First-principles data

- TiNi4P2 (P42/mnm, no. 136), Te-for-P substitution, 1 in 8: HSE06 density of electronic states g(E) within roughly 0.4 eV on either side of the Fermi level 0.513 states/eV per atom
- TaWGe (P31m), Ti substituting for Ta, 1 in 9: r2SCAN+SOC density of electronic states g(E) within roughly 0.4 eV on either side of the Fermi level 0.425 states/eV per atom
- Y6NiSn2 (P-62m, no. 189), Pb-for-Sn substitution, 1 in 6: LDA density of electronic states g(E) within roughly 0.4 eV on either side of the Fermi level 1.361 states/eV per atom
- 2H-niobium(IV) sulfide (P63/mmc, no. 194), Gd-for-Nb substitution, 1 in 8: rVV10 density of electronic states g(E) within roughly 0.4 eV on either side of the Fermi level 0.628 states/eV per atom, degree of spin polarisation around EF 2.39 %, maximum spin magnetic moment on a single atom 6.917 Bohr magnetons
- Y3Lu3Ru4Ni2 (I4/mmm, no. 139): HISS density of electronic states g(E) within roughly 0.4 eV on either side of the Fermi level 0.358 states/eV per atom, energy relative to the composition-weighted average of Y3Ru2Ni and Lu3Ru2Ni in their P4/mmm forms 3.952 meV atom⁻¹
- SrCa6Mg2 (P4/mmm, no. 123): HSE12 density of electronic states g(E) within roughly 0.4 eV on either side of the Fermi level 0.798 states/eV per atom
- Hf5Sn4 (P63/mcm, no. 193), Sb-for-Sn substitution (8-fold site), 1 in 16: r2SCAN+rVV10 density of electronic states g(E) within roughly 0.4 eV on either side of the Fermi level 0.449 states/eV per atom
- ordered TiCoNiGa0.5Al0.5 (P-4m2, no. 115), neutral Co vacancy, 32-atom cell: PBEsol density of electronic states g(E) within roughly 0.4 eV on either side of the Fermi level 0.836 states/eV per atom, degree of spin polarisation around EF -2.35 %, cell spin magnetic moment 1.914 Bohr magnetons, maximum spin magnetic moment on a single atom 0.340 Bohr magnetons
- MgTi5Ni6 (C2/m, no. 12), neutral Ti vacancy (site 2 of 3), 24-atom cell: HSE06 density of electronic states g(E) within roughly 0.4 eV on either side of the Fermi level 0.612 states/eV per atom
- B2 cobalt monoaluminide, Rh-for-Co substitution, 1 in 16: LAK density of electronic states g(E) within roughly 0.4 eV on either side of the Fermi level 0.424 states/eV per atom
- Y5Ag (P4/mmm): HSE06 density of electronic states g(E) within roughly 0.4 eV on either side of the Fermi level 1.221 states/eV per atom
- RhAgTe4 (P2/m), Cu substituting for Ag, 1 in 4: PBEsol density of electronic states g(E) within roughly 0.4 eV on either side of the Fermi level 0.410 states/eV per atom